Computed values

## Al4 Ge1 Ni15 (P4/mmm), +1.5% shear strain between [110] and [001]
CHGNet 0.3.0 (machine-learned potential) results
elastic strain energy: 0.463 meV per atom
shear component of the stress tensor: 0.906 GPa

## W2S3Se, sheet, -0.5% uniaxial strain in its plane, at right angles to a shortest lattice vector
Stillinger-Weber (force field) results
elastic strain energy: 0.273 meV per atom
uniaxial stress (tension positive): -0.610 N/m

## kesterite Cu2ZnSnS4, +2.25% shear strain between [100] and [001]
PET-MAD-S 1.6 (machine-learned potential) results
elastic strain energy: 1.323 meV per atom
shear component of the stress tensor: 0.953 GPa

## Mn3 N1 Ni1 (P-4m2), +2.4% biaxial strain in the (001) plane
SevenNet-l3i5 (machine-learned potential) results
remark: doubtful
elastic strain energy: 7.988 meV per atom
⟨σ∥⟩ (tension positive): 5.461 GPa

## Ag1 Cu1 Se1 (Cmcm), +3.6% shear strain between [001] and [100]
MACE-MPA-0+D3(BJ) (machine-learned potential) results
elastic strain energy: 1.413 meV per atom
shear component of the stress tensor: 0.659 GPa

## InAlO3 (R3m), +0.8% uniaxial strain along [0001]
SevenNet-l3i5+D3(BJ) (machine-learned potential) results
elastic strain energy: 0.525 meV per atom
tension-positive uniaxial stress: 1.905 GPa

## Al1 Sb1, -1.2% biaxial strain in the (001) plane
PET-MAD-S 1.6+D3(BJ) (machine-learned potential) results
elastic strain energy: 1.812 meV per atom
⟨σ∥⟩ (tension positive): -0.851 GPa

## ordered Sc0.8Al0.2N (Immm), +1.5% biaxial strain in the (001) plane
WC results
elastic strain energy: 7.340 meV per atom
⟨σ∥⟩ (tension positive): 7.149 GPa

## ordered W0.5Mo0.5S2, two-dimensional crystal, +4% biaxial strain in its plane
DFT (LDA) results
elastic strain energy: 47.76 meV per atom
mean in-plane 2D stress (positive = tensile): 6.370 N/m

## hexagonal MnNiGe, -1.5% uniaxial strain along [1-100]
MACE-MPA-0 (machine-learned potential) results
elastic strain energy: 1.792 meV per atom
tension-positive uniaxial stress: -2.999 GPa

## Al6 Co1 Ni1 Ru4 (Cmmm), +1% biaxial strain in the (001) plane
DFT-PBEsol results
elastic strain energy: 2.664 meV per atom
⟨σ∥⟩ (tension positive): 3.252 GPa

## nevskite (BiSe), -3% biaxial strain in the (0001) plane
PBE+D3(BJ) results
remark: doubtful
elastic strain energy: 12.62 meV per atom

## Au1 In1 Sn1 (Cm), +1% biaxial strain in the (001) plane
MACE-MPA-0 (machine-learned potential) results
elastic strain energy: 1.162 meV per atom
⟨σ∥⟩ (tension positive): 0.723 GPa

## hexagonal HfB2, +3% uniaxial strain along [0001]
PET-OMat-S (machine-learned potential) results
elastic strain energy: 10.04 meV per atom
tension-positive uniaxial stress: 10.72 GPa

## ordered W0.5Mo0.5Se2 (P2_1/m), +2.4% uniaxial strain along [100], other dimensions held
PBE+D3(BJ) results
elastic strain energy: 6.960 meV per atom
tension-positive uniaxial stress: 4.566 GPa

## Mo1 Re1 Te4, two-dimensional crystal, +2.4% uniaxial strain along a shortest lattice vector
PET-OMAD-S (machine-learned potential) results
elastic strain energy: 4.230 meV per atom
uniaxial stress (tension positive): 1.659 N/m